DFT results

YAu in Cmcm by r²SCAN → volumetric mass density 9.98 g/cm³, decomposition energy (negative if stable) -92 meV/atom, cohesion energy 4.73 eV per atom, electronic density of states at the Fermi level N(E_F) 0.71 per eV per atom
LuPt2Si2 in I4/mmm, #139 by r²SCAN → volumetric mass density 12.34 g/cm³, decomposition energy (negative if stable) 62 meV/atom, cohesion energy 6.02 eV per atom, electronic density of states at the Fermi level N(E_F) 0.52 per eV per atom
Ra2BaTeO6 in C2/m, #12 by r²SCAN → volumetric mass density 7.66 g/cm³, cohesion energy 4.86 eV per atom
NaLaS2 in P-3m1, #164 by r2SCAN+rVV10 → volumetric mass density 3.62 g/cm³, cohesion energy 4.92 eV per atom
NiPtZn2 in Pnma, #62 by r2SCAN+rVV10 → volumetric mass density 12.50 g/cm³, decomposition energy (negative if stable) 40 meV/atom, cohesion energy 4.01 eV per atom, electronic density of states at the Fermi level N(E_F) 0.39 per eV per atom
MnMoBr6 in P312 by r2SCAN+U+rVV10 → volumetric mass density 4.70 g/cm³, decomposition energy (negative if stable) 34 meV/atom, electronic density of states at the Fermi level N(E_F) 0.50 per eV per atom
Ni16N3 in R-3m by r²SCAN → volumetric mass density 8.47 g/cm³, decomposition energy (negative if stable) 93 meV/atom, cohesion energy 4.58 eV per atom, electronic density of states at the Fermi level N(E_F) 1.10 per eV per atom
InCl3 in R-3c, #167 by r2SCAN+rVV10 → volumetric mass density 3.82 g/cm³, cohesion energy 3.05 eV per atom [experimental value: InCl3 (C2/m): density 3.46 g/cm³ (298 K), cohesive energy 2.92 eV per atom (heats of formation)]
ZrICl in R3m, #160 by r²SCAN → volumetric mass density 5.13 g/cm³, decomposition energy (negative if stable) 86 meV/atom
MnV3(OH)12 in P1 by r2SCAN+U+rVV10 → volumetric mass density 3.23 g/cm³, decomposition energy (negative if stable) 22 meV/atom
Na3Ca(SO4)2F in Fmm2, #42 by PBEsol → volumetric mass density 2.69 g/cm³
SrZnSbH in P3m1, #156 by r²SCAN → volumetric mass density 5.36 g/cm³, cohesion energy 2.79 eV per atom
Na2MnVF6 in P2_1/c, #14 by PBE → volumetric mass density 3.42 g/cm³, decomposition energy (negative if stable) 86 meV/atom, cohesion energy 4.38 eV per atom
Pb2GaSbO6 in Fm-3m, #225 by r²SCAN → volumetric mass density 9.36 g/cm³, decomposition energy (negative if stable) 87 meV/atom, cohesion energy 4.34 eV per atom
Th(AsO4)Cl in C2/c, #15 by r²SCAN → volumetric mass density 4.47 g/cm³, decomposition energy (negative if stable) 79 meV/atom, cohesion energy 5.53 eV per atom
KNbS2 in R-3m, #166 by r2SCAN+rVV10 → volumetric mass density 4.10 g/cm³, decomposition energy (negative if stable) -23 meV/atom, cohesion energy 4.89 eV per atom